r2SCAN predicts that Pb3Bi2Si3O12 [P6_3/m] has a crystallographic density Dx of 7.46 g/cm³, a ΔE vs. competing phases of 12 meV atom⁻¹ and a cohesion energy of 5.16 eV atom⁻¹.
PBEsol predicts that LuRe2OsSi2 [Amm2] has a crystallographic density Dx of 13.75 g/cm³ and a total density of states (TDOS) at EF of 0.44 per eV per atom.